Computed values

We ran hybrid DFT (HSE06) on tetragonal Pd₄Se (space group P4̄2₁c, no. 114) and found that its softest optical mode frequency at q = 0 (negative if unstable) is 65.90 cm^-1.
We ran SevenNet-0 (machine-learned potential) on trigonal LaZnAs (space group P3m1, no. 156) and found that its E_f is -0.9 eV per atom.